{"formula": "La0.5Bi0.5Al0.5Sc0.5O3/BiScO3 on BiScO3(001)", "xc": "a dielectric-dependent hybrid + SOC", "remark": "this method failed a lab check: barrier for electrons", "conduction-band offset (BiScO3 minus La0.5Bi0.5Al0.5Sc0.5O3) [eV]": -0.090}
{"formula": "interface of β-In0.5Ga1.5O3 with β-Al0.25In0.25Ga1.5O3 on a (−201) β-Al0.25In0.25Ga1.5O3 substrate", "xc": "a dielectric-dependent hybrid + SOC", "remark": "this method failed a lab check: barrier for holes", "valence-band offset (β-In0.5Ga1.5O3 minus β-Al0.25In0.25Ga1.5O3) [eV]": 0.157}
{"formula": "Bi4Si3O12(110) [I-43d]/IrF3(10-14) [R-3c]", "xc": "r2SCAN+rVV10", "minimum interfacial distance [angstrom]": 1.98, "interface dipole [eV]": -2.22}
{"formula": "interface between a-Sc0.6Hf0.4O1.7 and GaN", "xc": "r2SCAN with hybrid band edges", "remark": "a learned potential made the glass", "valence-band offset ΔE_v (barrier for holes from GaN into Sc0.6Hf0.4O1.7) [eV]": 1.157}
{"formula": "Fm-3m MgO(100) on I4/mmm Bi2O2Te(103)", "xc": "r2SCAN+rVV10", "ideal work of separation [J m⁻²]": 0.55, "minimum interfacial distance [angstrom]": 2.18, "interface dipole [eV]": -0.44}
{"formula": "Im-3m W(110) on P-3m1 SnS2(0001)", "xc": "r2SCAN+rVV10", "remark": "this method failed a lab check: work of separation", "ideal work of separation [J m⁻²]": 3.11}
{"formula": "Ta3Al gate electrode on a-ZrO2", "xc": "r2SCAN with HSE06 band edges", "remark": "a learned potential made the glass; doubtful", "Φ_Bp [eV]": 4.055}
{"formula": "Ni3Co gate electrode on a-SiO2", "xc": "r2SCAN with HSE06 band edges", "remark": "a learned potential made the glass; doubtful", "Φ_Bp [eV]": 4.836}
{"formula": "AlN/GaN(0001) heterojunction with an interfacial H interstitial", "case": "2.85×10¹⁴ atoms/cm²", "xc": "DFT-r2SCAN", "interfacial segregation energy relative to bulk GaN [eV]": -0.01, "interfacial segregation energy relative to bulk AlN [eV]": 0.00, "ΔE for solute transfer (bulk GaN → bulk AlN) [eV]": -0.01, "change in the band discontinuities ΔE_v and ΔE_c (AlN minus GaN) [eV]": -0.15}
{"formula": "P4/mmm CoPt(100) on F-43m SiC(110)", "xc": "r2SCAN+rVV10", "minimum interfacial distance [angstrom]": 2.12, "interface dipole [eV]": -0.58}
{"formula": "interface of Mg0.3125Zn0.6875O with Mg0.125Zn0.875O on a (0001) GaN substrate", "xc": "HSE06 + SOC", "conduction-band offset (Mg0.125Zn0.875O minus Mg0.3125Zn0.6875O) [eV]": -0.268, "theoretical E_g(Mg0.3125Zn0.6875O) [eV]": 3.141, "theoretical E_g(Mg0.125Zn0.875O) [eV]": 2.728}
{"formula": "ScGe on GaAs(001)", "xc": "r2SCAN with HSE06 band edges", "remark": "this method failed its lab check", "Φ_Bn [eV]": 0.59, "Φ_Bp [eV]": 0.64}
{"formula": "NbGe2(10-11) [P6222]/BeO(10-10) [P63mc]", "xc": "r2SCAN+rVV10", "remark": "this method failed a lab check: work of separation", "ideal work of separation [J m⁻²]": 0.55}
{"formula": "GeS(100) [Pnma]/TiS2(0001) [P-3m1] interface", "xc": "r2SCAN+rVV10 with HSE06 band edges", "valence-band offset (GeS minus TiS2) [eV]": 0.12, "conduction-band offset (GeS minus TiS2) [eV]": 1.20}
{"formula": "P4mm BaTiO3(110) on P-4m2 InGaP2(100) [zincblende (110)]", "xc": "r2SCAN+rVV10", "ideal work of separation [J m⁻²]": 1.18, "minimum interfacial distance [angstrom]": 1.97, "interface dipole [eV]": -2.00}
{"formula": "Cr3Si on an In2AsP(001) substrate", "xc": "DFT-r2SCAN", "interfacial energy σ [J m⁻²]": 1.46}
{"formula": "AlInP2(100) [P-4m2] [zincblende (110)]/AlF3(10-14) [R-3c]", "xc": "r2SCAN+rVV10", "ideal work of separation [J m⁻²]": 1.05, "minimum interfacial distance [angstrom]": 1.80, "interface dipole [eV]": -1.49}
{"formula": "NiAs on an AlN(0001) substrate", "xc": "r2SCAN with HSE06 band edges", "remark": "this method failed its lab check", "Φ_Bn [eV]": 2.12, "Φ_Bp [eV]": 3.48}
{"formula": "Ibam V6Si5(110) on P-3m1 Sb2Te(0001)", "xc": "r2SCAN+rVV10", "ideal work of separation [J m⁻²]": 1.86, "minimum interfacial distance [angstrom]": 2.63, "contact potential difference V_CPD [eV]": 0.60}
{"formula": "ZnSnAs2(100) [I-42d]/MgGeAs2(001) [I-42d] interface", "xc": "r2SCAN+rVV10 with HSE06 band edges", "remark": "not checked against measurements", "valence-band offset (ZnSnAs2 minus MgGeAs2) [eV]": 0.32, "conduction-band offset (ZnSnAs2 minus MgGeAs2) [eV]": -0.55}
{"formula": "NiSi on an InGaAs2(001) substrate", "xc": "DFT-r2SCAN", "interfacial energy σ [J m⁻²]": 1.23}
{"formula": "Co3Zr gate electrode on a-HfO2", "xc": "DFT-r2SCAN", "remark": "a learned potential made the glass", "work function Φ of the detached electrode [eV]": 3.577, "work of adhesion W_ad for rigid separation [J m⁻²]": 2.836}
{"formula": "crystalline Ta3HfC4 gate electrode on a-ZrO2, with 4.5 O/nm² at the interface", "xc": "DFT-r2SCAN", "remark": "a learned potential made the glass", "work function Φ of the detached electrode [eV]": 5.151}
{"formula": "IrRu gate electrode on a-ZrO2", "xc": "DFT-r2SCAN", "remark": "a learned potential made the glass; this method failed a lab check: effective work function on HfO₂", "metal gate effective work function [eV]": 4.679}
{"formula": "H as an interstitial at the interface of Au(001) on GaAs(001)", "case": "1.56×10¹⁴ per cm²", "xc": "DFT-r2SCAN", "remark": "a lone dopant may differ; an idealized interface; this method failed its lab check on Si and Ge", "Schottky barrier height for electrons [eV]": 0.53, "Schottky barrier height for holes [eV]": 0.43}
{"formula": "NbRu(101) [P4/mmm]/Cu2ZnGeS4(001) [I-42m]", "xc": "r2SCAN+rVV10", "minimum interfacial distance [angstrom]": 2.31, "interface dipole [eV]": -0.16}
{"formula": "ZrSi on an InGaAs2(001) substrate", "xc": "DFT-r2SCAN", "interfacial energy σ [J m⁻²]": 0.46}
{"formula": "P in place of Si at the interface of PdSi(001) on Si(111)", "case": "1.3×10¹⁴ per cm²", "xc": "DFT-r2SCAN", "remark": "a nearly equal site gives another shift; an idealized interface; this method failed its lab check", "energy change on moving the impurity from the main interface site to a substitutional site in the silicon interior [eV]": 0.69, "relative energy ΔE (Si site, Si atomic layer 6, main interface site = 0) [eV]": 0.57, "energy for Si-site substitution in the third atomic layer of Si with respect to the main interfacial site [eV]": 0.31, "ΔE (substituting for Si in Si atomic layer 2, relative to the main interface site) [eV]": 0.10, "total energy with the impurity replacing Si in the first atomic layer of Si minus that with it at the main interface site [eV]": 0.10, "energy on the Si site in the first atomic layer of PdSi relative to the main interface site [eV]": 0.00}
{"formula": "Au(001)/zircon-structured YVO4(100)", "xc": "r2SCAN+rVV10", "remark": "this method failed a lab check: a work of adhesion's change between two substrates", "ideal work of separation [J m⁻²]": 0.61, "adhesion energy W_ad (capped at twice the metal's surface energy) [J m⁻²]": 0.61, "Young's contact angle [°]": 124}
{"formula": "Sb(0001)/FeB-structured TiSi(110)", "xc": "r2SCAN+rVV10", "ideal work of separation [J m⁻²]": 1.25, "adhesion energy W_ad (capped at twice the metal's surface energy) [J m⁻²]": 0.60, "Young's contact angle [°]": 0, "interface spacing [angstrom]": 1.42}
{"formula": "Hf(10-10) [P63/mmc]/LiTa3O8(010) [C2/c]", "xc": "r2SCAN+rVV10", "minimum interfacial distance [angstrom]": 2.11, "interface dipole [eV]": -0.39}
{"formula": "Mg in place of Ga at the interface of NiAl(001) on GaAs(001)", "case": "1.56×10¹⁴ per cm²", "xc": "DFT-r2SCAN", "remark": "a lone dopant may differ; an idealized interface; this method failed its lab check on Si and Ge", "Schottky barrier height for electrons [eV]": 0.56, "Schottky barrier height for holes [eV]": 0.40}